crystal & space group & case & theory & remark & result \\
\hline
Ag_2 supported on Si(100)(2×1)-H, two H per dimer (one on each dimer atom) & - & lowest total energy among the structures sampled, no cluster-surface reaction & HSE06+D3(BJ)//r²SCAN+rVV10 & the same calculation in r2SCAN+rVV10 missed its lab check & average adatom–adatom binding energy per atom of the cluster, isolated-adatom reference (positive = attractive) 0.40 eV; E_(N−1) + E1 − EN (adsorbed clusters and isolated adatom) 0.80 eV; Eb = (E_slab + n E_atom − E_cluster/slab)/n 1.48 eV \\
amorphous form of InGaZnO4 & - & In atom (bonded to 7 O; to 6 O without the defect; 2.65 Å from the defect) at interstitial H (charge -1; as a hydroxyl; nearest metals Zn at 2.5 Å, Zn at 2.6 Å, In at 2.6 Å, In at 2.8 Å and Ga at 2.9 Å) & LAK on r²SCAN geometries & such values missed their lab check, which had only other elements; a learned potential made the glass; metals trap two of the electrons, and in HSE06 such forms are almost never as stable as charge +1; includes a lasting rearrangement of the glass & QCC C_Q for In-115 102 MHz \\
clean (110) surface of tungsten & - & MoCl5 adsorbed on a full inhibitor layer of butanethiol (bound by BuSH → C4H9* + S* + ½ H2; 2.7 per nm²), in-plane cell area 1.48 nm² & r²SCAN+rVV10 & not checked against measurements; the inhibitors move aside, over an unknown barrier & adsorption energy of the intact molecule, negative when bound -4.54 eV \\
the reaction MoO2Cl* → MoO2* + Cl* on Mo(321) & - & - & harmonic transition-state theory on r²SCAN+rVV10//rev-vdW-DF2 & the same calculation in rev-vdW-DF2 missed its lab check on barriers & log₁₀ of the forward rate constant kf (s⁻¹) at 200 °C 11.4; log₁₀ of the forward rate constant kf (s⁻¹) at 300 °C 11.6; log₁₀ of the forward rate constant kf (s⁻¹) at 400 °C 11.7; log₁₀(k_−1/s⁻¹), reverse step, per site with θ = 1 for each reacting adsorbate, T = 300 °C 2.5 \\
HCO(ads) → CO(ads) + H(ads) on the Ru(10-11) surface & - & - & rev-vdW-DF2 & - & C-H bond length in the transition state (breaking bond) 1.49 Å; magnitude of the imaginary vibrational wavenumber at the saddle point, slab kept rigid 746 cm^-1; net QTAIM charge on the adsorbate in the transition state -0.73 e; ZPVE correction to the forward barrier height -0.14 eV \\
AlN & P63mc, hexagonal & brittle cleavage on a (10-10) plane containing an interstitial lithium layer, WZ phase, Li coverage of the plane 1.62 nm⁻² = 1 per 4 primitive surface cells, cell charge q = 0, interlayer distance at the cut 1.79 Å, both surfaces Al–N terminated & PBEsol on rescaled r²SCAN geometries & not checked against measurements & change in work of separation per Li solute atom vs. the undoped crystal, without surface relaxation -3.32 eV; ideal cleavage strength (rigid separation, estimated at the opening where the r2SCAN stress peaks) 36.9 GPa; relative change in cohesive strength vs. the pure crystal (estimated at the r2SCAN peak-stress separation) -12.3 % \\
quartz (SiO2) & P3221, trigonal & hydrogen interstitial neighboring gallium substituting for silicon, charge -1, spin 1/2, about C1 symmetry, nucleus: Ga with 3 O at 1.82 to 1.93 Å, part of the defect and with the most spin & DD-PBE0 on HSE06 geometries & this charge is never the stable one & ⁶⁹Ga quadrupole coupling constant 20.7 MHz; spin density integrated over the atom's Voronoi cell 0.575 electrons \\
amorphous In-Ga-Zn-O (In:Ga:Zn = 1:3:2) & - & Ga atom (bonded to 4 O; 3.68 Å from the defect) at interstitial H (charge -1; as H on metal; nearest metals Ga at 1.6 Å, Ga at 2.4 Å, Zn at 2.4 Å, Ga at 2.8 Å and Zn at 2.9 Å) & r2SCAN meta-GGA & such values missed their lab check; a learned potential made the glass; usually not the lowest form at this charge; includes a lasting rearrangement of the glass & quadrupole interaction constant C_Q of the ⁷¹Ga nucleus -16.5 MHz; asymmetry parameter η of the electric field gradient tensor 0.78 \\
hydroxylated (-111) face of monoclinic-phase HfO2 with singly coordinated OH at 2.3 nm⁻² and bridging OH at 2.3 nm⁻² & - & band of the O-H stretch of OH bonded to two Hf (one mode per cell) at the reacting site after the step O-H* + SiMe3(NMe2) → O-SiMe3* + HNMe2, 1.3 nm² per periodic cell & DFT (PBEsol) & not checked against measurements; the product may have lower forms & infrared intensity per cell for polarization perpendicular to the surface 2.7 km/mol \\
amorphous In-Ga-Zn-O (In:Ga:Zn = 4:1:1) & - & In atom (bonded to 5 O; 3.87 Å from the defect) at an O vacancy holding one H (charge -1; as H on metal; the missing O was bonded to 2 In and 2 Ga; nearest metals Ga at 1.8 Å, Ga at 2.2 Å, In at 2.3 Å, In at 2.3 Å and Ga at 3.4 Å) & r2SCAN meta-GGA & such values missed their lab check, which had only other elements; a learned potential made the glass; the structure isn't a minimum in HSE06; it may ionize in a larger cell; metals trap two of the electrons, and in HSE06 such forms are almost never as stable as charge +1 & QCC C_Q for In-115 -214 MHz; asymmetry parameter η of the electric field gradient tensor 0.69 \\
clean (111) surface of copper & - & full inhibitor layer of hexamethyldisilazane (bound by SiMe3(NHSiMe3) → Si2C6H18N* + ½ H2), supercell area 1.48 nm², surface density 2.7 molecules per nm² & RPBE//r²SCAN+rVV10 & r2SCAN+rVV10 missed its lab check on layers' densities and losses; the full layer is unfavourable at 200 °C and 100 Pa; this layer may not form & mean energy of reaction per molecule 1.87 eV; ΔE for re-adding the most weakly bound molecule to the layer 1.76 eV \\
gaseous Rh(acac)2 & - & name: bis(acetylacetonato)rhodium & r²SCAN-D4//ωB97X-D3(BJ) & not checked against measurements & vertical ionization potential 7.08 eV; EA_v 1.51 eV; adiabatic electron affinity (EA_a) 1.54 eV; negative-ion vertical detachment energy 1.58 eV \\
beta-Ga2O3 & C2/m, monoclinic & hydrogen interstitial neighboring the hydrogen interstitial, charge 0, Cs symmetry, local vibrational mode: the 4th highest of 4, mainly a rattling of the whole H2 molecule & r2SCAN meta-GGA & the structure may be metastable in r2SCAN; may lie within the host's longitudinal optical band & harmonic frequency ω 854 cm^-1 \\
amorphous Al2O3 with 7.2 OH per nm² & - & reaction O-H* + HfCl4 → O-HfCl3* + HCl at a full inhibitor layer of (dimethylamino)trimethylsilane (bound by SiMe3(NMe2) + H* → SiC3H9* + C2H7N; 2.7 per nm²), less one molecule per cell,, 1.11 nm² cell, gas at 10 Pa & transition-state theory on ωB97M-V//r²SCAN+rVV10 & not checked against measurements; one patch of a glass that a learned potential made; the slab has a lower form; with estimated vibrations & lg(r_net / s⁻¹) per site, competing pathways excluded, T = 150 °C 2.3; lg(r_net / s⁻¹) per site, competing pathways excluded, T = 250 °C 3.9; lg(r_net / s⁻¹) per site, competing pathways excluded, T = 350 °C 4.1 \\
gas-phase ligand-exchange reaction In(CH3)3 + Zn(C2H5)2 → In(C2H5)(CH3)2 + Zn(C2H5)(CH3) & - & - & ωB97X-D3(BJ) & - & length of the new indium–carbon bond in the first reaction product 2.16 Å; In–C Mayer bond order in the first product (new bond) 0.97; partial atomic charge (Hirshfeld) on In in product 1 0.59 e; length of the newly formed Zn–C bond in the second product 1.94 Å; Mayer bond index for the Zn-C bond formed in the second product 1.01; net charge on Zn in the second product from Hirshfeld population analysis 0.48 e \\
CaIr3Si7 & R-3c, rhombohedral & r²SCAN geometry & DFT (PBEsol) & - & ρ₀λ product along a (constant mean free path approximation) 26.2 ×10⁻¹⁶ Ω m²; product of bulk resistivity and electron mean free path for current along c, with constant mean free path 49.2 ×10⁻¹⁶ Ω m²; ρλ product (constant mean free path, from the direction-averaged conductivity) 31.0 ×10⁻¹⁶ Ω m² \\
amorphous Si3N4 surface with 4.3 NH2 nm⁻² and 4.3 NH nm⁻² & - & reaction [C11H19O2]* + Hf(NMe2)4 → NMe2* + [C11H19O2]Hf(NMe2)3 (Hf(NMe2)4 = tetrakis(dimethylamido)hafnium) at a full inhibitor layer of 2,2,6,6-tetramethyl-3,5-heptanedione (enol) (bound by Hthd + NH2* → C11H19O2* + NH3; 1.7 per nm²), 1.16 nm² supercell, gas pressure 10 Pa & transition-state theory on optB88-vdW//r²SCAN+rVV10 & not checked against measurements; from a constrained structure, not a true saddle; its edge-sharing tetrahedra may be unusually reactive; one patch of a glass that a learned potential made; the slab has a lower form; with estimated vibrations & log10 of the rate constant from the adsorbed state in s⁻¹ at 250 °C -59.8 \\
O-site Cl dopant in amorphous InGaZnO (In/Ga/Zn = 2/2/1) & - & at EF = E_CBM, against ½Cl2 and ½O2 & HISS & a learned potential made the glass; not checked against measurements; some of its traps are shallow in r2SCAN, and may ionise in a larger cell & σ(E_f) over sites, q = -1 0.67 eV \\
Ta(110) with 3.3 Br/nm² on the terrace & - & etch step *TaBr3 + *Br → TaBr4(g) (the Ta is an adatom, and takes Br from the terrace), 1.23 nm² slab cell & transition-state theory on r²SCAN+rVV10 & not checked against measurements; a lower path may exist; a structure isn't fully relaxed; its electronic state is in doubt; the products lie above the transition state; the saddle may be that of another motion & lg(k/s⁻¹) for passage over the barrier at 25 °C 0.3; lg(k/s⁻¹) for passage over the barrier at 250 °C 5.7; lg(k/s⁻¹) for passage over the barrier at 600 °C 8.6 \\
amorphous GaZnO_x (Ga/Zn = 1/2) & - & O atom (neighbours Zn at 1.87 Å (which has 4 O), Zn at 1.88 Å (4 O), Zn at 1.93 Å (4 O); 2.84 Å from the defect) at an O vacancy holding one H (charge -1; as H on metal; the missing O was bonded to 4 Zn; nearest metals Zn at 1.6 Å, Zn at 1.8 Å, Zn at 1.9 Å, Zn at 2.1 Å and Zn at 2.9 Å) & LAK ΔSCF on r²SCAN geometries & not checked against measurements; a learned potential made the glass; it may ionize in a larger cell; metals trap two of the electrons, and in HSE06 such forms are almost never as stable as charge +1; without the cell's charged background, about 0.2 eV higher per unit of positive charge & XPS chemical shift ΔEb of the O 1s level relative to its mean in the defect-free film -0.82 eV \\
fcc Ir grain boundary (Σ11, asymmetric tilt, planes (995)/(-3 -3 13), rotation axis [1-10]) & - & - & DFT (PBEsol) & the same calculation in r2SCAN missed its lab check & GB energy 1.459 J/m² \\
gaseous Al(N(CH3)2)2(CH3) & - & - & PBE0-D3(BJ) & - & central Al to ligand C bond distance 1.952 Å; central Al to ligand N bond distance 1.782 Å; Knizia IAO charge on the central Al atom 1.16 e; Bader charge on the central Al 2.38 e \\